{"formula": "Sn2PbTeO4Br2", "sg": "Amm2", "xc": "rVV10", "remark": "doubtful: it includes the strain energy of another functional's geometry", "energy of mixing from Pb3TeO4Br2 and Sn3TeO4Br2 in the Amm2 structure [meV/atom]": -0.850}